DFT results

Q: What does PET-OMAD-S (machine-learned potential) give for famatinite Cu3SbS4 (ε = +1% along [001], all other strain components zero)?
A: The strain energy E_s is 0.547 meV atom⁻¹ and the σ (uniaxial, tension positive) is 0.928 GPa.

Task: estimate the rev-vdW-DF2 result for In5Ga3Se7S (space group P3m1, No. 156) ((0001) biaxial strain, ε = +2.4%).
Answer: strain energy E_s 7.465 meV atom⁻¹ and mean in-plane stress (negative in compression) 1.771 GPa

Task: estimate the HSE06 hybrid DFT result for elemental silicon (space group Ia-3, No. 206) (under uniaxial strain of +1.5% in the [110] direction).
Answer: strain energy E_s 2.197 meV atom⁻¹ and σ (uniaxial, tension positive) 2.607 GPa

Task: estimate the PET-MAD-S 1.6 (machine-learned potential) result for Y4CoNi3Sn2 (space group Cm, No. 8) ((010) biaxial strain, ε = -1%).
Answer: strain energy E_s 1.414 meV atom⁻¹ and mean in-plane stress (negative in compression) -1.090 GPa

Q: What does DFT-LDA give for KNbO3 (space group Pm-3m) (+1% uniaxial strain along [001])?
A: The strain energy E_s is 1.598 meV atom⁻¹ and the σ (uniaxial, tension positive) is 4.082 GPa.

Q: What does SCAN+rVV10 give for ZrTa2SnSe8 (space group P2/m) (-2% uniaxial strain along [010])?
A: The strain energy E_s is 3.638 meV atom⁻¹ and the σ (uniaxial, tension positive) is -2.360 GPa.

Task: estimate the DFT (PBEsol) result for SnPtO4 (space group Cmmm) (-1.5% biaxial strain in the (100) plane).
Answer: strain energy E_s 9.502 meV atom⁻¹ and mean in-plane stress (negative in compression) -9.191 GPa

Task: estimate the PET-OMat-S (machine-learned potential) result for MgNi2Te3 (space group P6322, No. 182) (under biaxial strain of +1.6% in the (0001) plane, other dimensions fixed).
Answer: strain energy E_s 5.579 meV atom⁻¹ and mean in-plane stress (negative in compression) 2.542 GPa

Task: estimate the PBEsol+D3(BJ) result for 2H-copper(I) aluminate ([1-100]–[0001] shear strain: +6.75%).
Answer: strain energy E_s 4.764 meV atom⁻¹ and shear stress 2.312 GPa

Task: estimate the optPBE-vdW result for MgCu2O3 (space group Pmmn) (-1% uniaxial strain along [100]).
Answer: strain energy E_s 0.887 meV atom⁻¹ and σ (uniaxial, tension positive) -2.502 GPa

Q: What does r²SCAN+D3(BJ) give for WMo2Se4Te2 (space group P3m1) (+3.6% uniaxial strain along [11-20], other dimensions held)?
A: The strain energy E_s is 13.60 meV atom⁻¹ and the σ (uniaxial, tension positive) is 5.212 GPa.

Task: estimate the r2SCAN meta-GGA result for AgCu2BiF8 (space group I-4) (-3.6% uniaxial strain along [110], other dimensions held).
Answer: strain energy E_s 10.78 meV atom⁻¹ and σ (uniaxial, tension positive) -6.529 GPa

Task: estimate the PET-OMat-S (machine-learned potential) result for In5GaP6 (space group P3m1, No. 156) ((0001) biaxial strain, ε = +2%).
Answer: strain energy E_s 8.104 meV atom⁻¹ and mean in-plane stress (negative in compression) 2.465 GPa

Q: What does r2SCAN meta-GGA give for Ga2AlN3 (space group P3m1, No. 156) ((0001) biaxial strain, ε = +1%)?
A: The strain energy E_s is 2.984 meV atom⁻¹ and the mean in-plane stress (negative in compression) is 4.435 GPa.

Task: estimate the PET-MAD-S 1.6+D3(BJ) (machine-learned potential) result for AlGaNb2O8 (space group Cm, No. 8) (under uniaxial strain of +1% in the [001] direction).
Answer: strain energy E_s 0.809 meV atom⁻¹ and σ (uniaxial, tension positive) 2.162 GPa

Q: What does r²SCAN+D3(BJ) give for C4H4N8O2 (space group P21/c, No. 14) (under uniaxial strain of +1.2% in the [001] direction)?
A: The strain energy E_s is 0.006 meV atom⁻¹ and the σ (uniaxial, tension positive) is 0.051 GPa.

Task: estimate the PET-MAD-S 1.6 (machine-learned potential) result for Cu3Ni3Sn2 (space group Pm, No. 6) ((010) biaxial strain, ε = -1.2%).
Answer: strain energy E_s 2.917 meV atom⁻¹ and mean in-plane stress (negative in compression) -3.035 GPa

Q: What does rVV10 give for C4H8N2O2Se (space group P-1) (-0.5% biaxial strain in the (010) plane)?
A: The strain energy E_s is 0.065 meV atom⁻¹ and the mean in-plane stress (negative in compression) is -0.143 GPa.

Task: estimate the DFT (PBEsol) result for RbGeBi (space group P63mc, No. 186) ([1-100]–[0001] shear strain: +5.4%).
Answer: strain energy E_s 4.239 meV atom⁻¹ and shear stress 0.697 GPa

Q: What does r2SCAN meta-GGA give for Nb3MoRu2 (space group P4/mmm, No. 123) (under uniaxial strain of -1.5% in the [001] direction)?
A: The strain energy E_s is 3.772 meV atom⁻¹ and the σ (uniaxial, tension positive) is -4.682 GPa.

Q: What does SevenNet-0 (machine-learned potential) give for La2Hf2O5Se2 (space group I4/mmm, No. 139) ((001) biaxial strain, ε = +1.5%)?
A: The strain energy E_s is 3.908 meV atom⁻¹ and the mean in-plane stress (negative in compression) is 2.230 GPa.

Q: What does PET-OMAD-S (machine-learned potential) give for Hf4TeSe3 (space group C2, No. 5) ((010) biaxial strain, ε = -0.8%)?
A: The strain energy E_s is 1.897 meV atom⁻¹ and the mean in-plane stress (negative in compression) is -1.902 GPa.

Task: estimate the r²SCAN+D3(BJ) result for Zr2TiS4Se2 (space group P3m1) (+3% uniaxial strain along [11-20], other dimensions held).
Answer: strain energy E_s 7.723 meV atom⁻¹ and σ (uniaxial, tension positive) 3.723 GPa

Q: What does r2SCAN meta-GGA give for Ga2Al6N4Sb3As (space group Cm) (+4.5% uniaxial strain along [010], other dimensions held) (remark: doubtful)?
A: The strain energy E_s is 11.04 meV atom⁻¹.